Computed values

Task: estimate the PW91 result for D022 TiAl₃ (under uniaxial strain of -2% in the [110] direction).
Answer: electronic density of states near the Fermi level (within about 0.2 eV) 0.413 states/eV per atom and average v_F 4.786 10⁵ m/s